Simulation summary

At the r2SCAN level, Ca$_3$Zn$_3$Te$_2$O$_{12}$ [Ia$\bar{3}$d] shows a mean electron effective mass of 0.40 electron masses.
According to r2SCAN, SrCaBiCmO$_6$ [P$\bar{1}$] has a mean electron effective mass of 0.60 electron masses.
According to r2SCAN+rVV10, PbPuBr$_6$ [C2/m] has a mean electron effective mass of 4.00 electron masses.
At the r2SCAN level, LaAlO$_3$ [Imma] shows a mean electron effective mass of 0.66 electron masses.
At the r2SCAN+rVV10 level, ordered BiOI$_{0.5}$Br$_{0.5}$ [P4mm] shows a mean electron effective mass of 0.36 electron masses.
At the r2SCAN level, Pb$_4$VO$_5$(BO$_3$) [P2$_1$/c] shows a mean electron effective mass of 5.00 electron masses.
According to r2SCAN+rVV10, Sr$_3$GeBr$_2$ [Immm] has a mean electron effective mass of 0.36 electron masses.
At the r2SCAN+rVV10 level, TlCaTeI [R3m] shows a mean electron effective mass of 1.20 electron masses.
At the r2SCAN level, ordered Cs$_{1.5}$K$_{0.5}$ZnSn [Pm] shows a mean electron effective mass of 1.10 electron masses.
At the r2SCAN+rVV10 level, C$_{11}$H$_{10}$Br$_2$O$_3$ [P2$_1$] shows a mean electron effective mass of 3.80 electron masses.
According to r2SCAN, TlAc(SeO$_4$)$_2$ [C2/m] has a mean electron effective mass of 0.68 electron masses.
At the r2SCAN level, Ba$_2$Ag(PO$_4$)$_2$ [C2/m] shows a mean electron effective mass of 4.40 electron masses.
At the r2SCAN+rVV10 level, TlIrH2Cl8 [P-1] shows a mean electron effective mass of 3.00 electron masses.
According to r2SCAN+U+rVV10, (NH4)2CrF6 [P-3m1] has a mean electron effective mass of 12.00 electron masses.
At the r2SCAN+rVV10 level, KCrSnSe$_4$ [Pm] shows a mean electron effective mass of 0.57 electron masses.
At the r2SCAN level, Ag2AuSbS4 [Pmn21] shows a mean electron effective mass of 0.32 electron masses.